compound	case	method	D(E) averaged from about 0.2 eV below to about 0.2 eV above EF [states/eV per atom]
tungsten phosphide (WP)	(100) film, about 9 Å thick	DFT (PBE)	0.560